First-principles data

[PBE0@PBE] Ga4TeSeS2, free-standing 2D crystal (remark: doubtful): electron affinity = 3.52 eV
[PBE+D3(BJ)] SnGeS2Se2, sheet (remark: doubtful): electron affinity = 5.37 eV